Calculated properties

TPSS run on Zr6SnGeSi2 in Amm2 (remark: doubtful: it includes the strain energy of another functional's geometry) finished: alloy formation enthalpy from the Cmmm parent compounds Zr3GeSi and Zr3SnSi = 6.027 meV atom⁻¹